{"compound": "Nb3CsO6", "space_group": "Cm", "method": "DFT-HSE06", "computed least direct gap [eV]": 1.82}
{"compound": "ScSnF5·H2O", "space_group": "Cm", "method": "DFT-HSE06", "computed least direct gap [eV]": 5.43}